DFT results

(01-12) ordered Ga<sub>1.5</sub>Al<sub>0.5</sub>O<sub>3</sub> surface (space group R-3), top layer 2 O, then 2 Ga, from the bulk band edges by r²SCAN => ionization potential 8.39 eV